| Crystal | Symmetry | System | Functional | Remark | Result | lab value |
|---|---|---|---|---|---|---|
| HfCoNi2Si4 | Pm, No. 6 | -1% uniaxial strain along [100] | MACE-MPA-0 (machine-learned potential) | - | cell volume per atom 13 Å³/atom | - |
| InGaSSe | R3m | - | optB88-vdW | - | computed Eg 0.5 eV | - |
| Cu5NiSn2 | Amm2, No. 38 | - | DFT-r2SCAN | - | cell volume per atom 14 Å³/atom | - |
| PbSi3C4 | P3m1 | - | DFT-PBEsol | - | computed Eg 0.4 eV | - |
| In2GaAlSe6 | Cm, No. 8 | - | MACE-MPA-0 (machine-learned potential) | - | formation energy -0.6 eV atom⁻¹ | - |
| CsBr (cesium bromide) | Pm-3m, No. 221 | on the lattice of TlBr | DFT (LDA) | - | computed lowest direct band-gap energy E_dir 3.840 eV | unstrained CsBr (CsCl type, Pm-3m): band gap 7.3 eV (mostly low-temperature values) |
| Li2CrCoP2 | P-4m2, No. 115 | - | DFT-PBE | - | density of states N(E) averaged over approximately EF ± 0.2 eV 0.325 states/eV per atom; spin polarization around the Fermi energy -21.35 %; maximum local spin moment 1.697 Bohr magnetons | - |
| CsKNiF6 | F-43m | - | DFT-PBEsol | - | electron effective mass m* 3.71 m_e | - |
| PbSb2O6-type strontium metaantimonate | - | -3.6% biaxial strain in the (0001) plane | RPBE | - | E_strained − E_unstrained 33.39 meV/atom; mean in-plane stress (negative in compression) -9.645 GPa | - |
| FeCoNi2B2 | Fmm2, No. 42 | - | DFT-PBEsol | - | mass per unit volume 8.258 g/cm3; mean distance to the closest neighbouring atom 2.105 Å; cell length a 4.160 Å; lattice parameter b 7.038 Å; c lattice constant 6.972 Å; average nearest-neighbor distance at the 15-coordinate Fe site 2.445 Å | - |
| RbLiMgF4 | P4/mmm, No. 123 | at 2 GPa | DFT-PBEsol | - | volume change -4.739 % | - |
| MgCdTe2 | I-42d | - | PBE+D3(BJ) | - | energy per atom referenced to the R3m structure 0.22 meV/atom | - |
| InBN2 | P-4m2, No. 115 | - | DFT-PBEsol | - | bulk modulus B0 220 GPa | - |
| Sr2CaTa3O9 | P4/mmm, No. 123 | - | DFT-PBEsol | doubtful | density of states N(E) averaged over approximately EF ± 0.4 eV 0.220 states/eV per atom | - |
| Ge3Hf3N8 | R3, No. 146 | - | DFT (LDA) | - | electron effective mass m* 0.32 m_e | - |
| rock-salt magnesia | - | - | DFT-r2SCAN | - | electron effective mass m* 0.37 m_e | - |
| pyrite-type RuS2 | Pa-3 | -0.75% biaxial strain in the (001) plane | HSE06@PBE | - | computed Eg 1.7 eV | unstrained RuS2 (laurite, Pa-3): band gap 1.4 eV (approximate value) |
| Hf3TiVN5 | Imm2, No. 44 | +1% uniaxial strain along [010] | DFT-PBE | doubtful | cell volume per atom 11 Å³/atom | - |
| YGaAlN3 | Cm | - | DFT-PBE | - | harmonic mean of the directional hole effective masses 1.246 m_e; VRH shear modulus G 66.73 GPa; polycrystalline Young's modulus (Hill) 175.0 GPa; ν_VRH 0.312; isotropic aggregate VP 7.116 km/s | - |
| Au2P3 | C2/m, No. 12 | +3% uniaxial strain along [001] | DFT-r2SCAN | - | distance from phosphorus to the furthest atom in its first coordination sphere 2.354 Å; ⟨ε⊥⟩ -0.969 % | - |
| Cd2SSe | P3m1 | P3m1 order with 17% unlike pairs | DFT-PBEsol | - | cell volume per atom 26 Å³/atom | - |
| NaLaAsI | P4/mmm, No. 123 | - | DFT-r2SCAN | - | electron effective mass m* 0.20 m_e | - |
| AlNbO4 (aluminium niobate) | P21/c, No. 14 | at 3 GPa | DFT-r2SCAN | doubtful | electron effective mass m* 1.13 m_e | - |
| InAlO3 | Cm, No. 8 | -3% biaxial strain in the (001) plane, other dimensions held | DFT (LDA) | - | E_strained − E_unstrained 15.95 meV/atom; mean in-plane stress (negative in compression) -7.245 GPa | - |